Simulation summary

PBEsol+DMFT gives B2 ZnMn (lattice fixed to that of TaMn) a maximum PM-phase persistent d-shell moment of 3.241 μB and a maximum short-time (τ = 0) d-shell moment of 3.422 μB.